With MACE-MPA-0 (machine-learned potential), we obtain for ordered Mg0.75Cd0.25O (Pm-3m) a highest Γ-point phonon frequency of the simulation cell of 542.6 1/cm and an E_mix (ref. CdO and MgO, both Fm-3m) of 124.2 meV per atom.

With MACE-MPA-0 (machine-learned potential), we obtain for Ca2ZnBN3 (I4/mmm) a highest Γ-point phonon frequency of the simulation cell of 1704 1/cm.

Calculations on NaLiH2 (P4/mmm) with PBE+D3(BJ) yield a highest Γ-point phonon frequency of the simulation cell of 1079 1/cm and an E_mix (ref. NaH and LiH, both Fm-3m) of 74.47 meV per atom.

Calculations on KLaHfTiO6 (F-43m) with PBE yield a highest Γ-point phonon frequency of the simulation cell of 830.5 1/cm.

With PBE, we obtain for antiperovskite Sr3PbO a highest Γ-point phonon frequency of the simulation cell of 225.7 1/cm.

With WC, we obtain for Be3LaYAs4 (P-6m2) (remark: doubtful) a highest Γ-point phonon frequency of the simulation cell of 733.8 1/cm.

With PBE, we obtain for ordered Sc0.6Ga0.4N (C2/m) a highest Γ-point phonon frequency of the simulation cell of 590.6 1/cm.

With MACE-MPA-0 (machine-learned potential), we obtain for Rb3Ge3Br2ClI6 (Cm) a highest Γ-point phonon frequency of the simulation cell of 273.4 1/cm.

Calculations on ordered Al0.5Ga0.5Sb0.5As0.5 (Pmm2) with PBE yield a highest Γ-point phonon frequency of the simulation cell of 334.5 1/cm and an E_mix (ref. Al2SbAs and Ga2SbAs, both P-4m2) of 3.739 meV per atom.

Calculations on chalcopyrite-type ZnSnP2 with MACE-MPA-0+D3(BJ) (machine-learned potential) yield a highest Γ-point phonon frequency of the simulation cell of 341.4 1/cm.

With PBE, we obtain for Li4GeS4 (Cmcm) a highest Γ-point phonon frequency of the simulation cell of 445.1 1/cm.

Calculations on TaNbTe8 (P422) with r2SCAN (remark: doubtful: the k-mesh, or the interpolation on it, may be too coarse) yield a highest Γ-point phonon frequency of the simulation cell of 215.3 1/cm.

With MACE-MPA-0 (machine-learned potential), we obtain for ordered Sc0.75Al0.25N (P-43m) a highest Γ-point phonon frequency of the simulation cell of 589.8 1/cm and an E_mix (ref. AlN and ScN, both F-43m) of 87.53 meV per atom.

With Stillinger-Weber (force field), we obtain for ordered Zn0.25Hg0.75Te (P-43m) a highest Γ-point phonon frequency of the simulation cell of 247.9 1/cm and an E_mix (ref. HgTe and ZnTe, both F-43m) of 5.439 meV per atom.

Calculations on Cs2SnBr3I3 (Fmm2) with PET-OMAD-S (machine-learned potential) yield a highest Γ-point phonon frequency of the simulation cell of 196.3 1/cm.

Calculations on Ca4ClF7 (P-43m) with PBEsol yield a highest Γ-point phonon frequency of the simulation cell of 356.1 1/cm.

With PET-MAD-S 1.6 (machine-learned potential), we obtain for TlIn2SbS4 (I-42m) a highest Γ-point phonon frequency of the simulation cell of 342.0 1/cm.

Calculations on ordered Ta0.5Nb0.5AsO5 (P4mm) with PBE yield a highest Γ-point phonon frequency of the simulation cell of 970.3 1/cm, a G_H of 53.23 GPa and a VRH-averaged elastic modulus E of 135.4 GPa.

With PBE, we obtain for V2Co2SnSi (P-4m2) a highest Γ-point phonon frequency of the simulation cell of 347.5 1/cm and an E_mix (ref. VCoSi and VCoSn, both F-43m) of 45.56 meV per atom.

Calculations on ordered InSb0.5As0.25P0.25 (P-42m) with PBE yield a highest Γ-point phonon frequency of the simulation cell of 261.7 1/cm and an E_mix (ref. In4AsP3 and In4Sb3As, both P-43m) of 25.18 meV per atom.

With PBEsol, we obtain for Y3BiO4S2 (Amm2) a highest Γ-point phonon frequency of the simulation cell of 607.9 1/cm.

Calculations on chalcopyrite AgAlSe2 (I-42d) with PBEsol yield a highest Γ-point phonon frequency of the simulation cell of 352.6 1/cm.

With PBE, we obtain for vacancy-ordered double perovskite Cs2TeBr6 a highest Γ-point phonon frequency of the simulation cell of 183.3 1/cm.

Calculations on In2Al3GaAs6 (C2) with PET-MAD-S 1.6 (machine-learned potential) yield a highest Γ-point phonon frequency of the simulation cell of 366.3 1/cm and an E_mix (ref. InGa2As3 and InAl2As3, both I-4m2) of 0.834 meV per atom.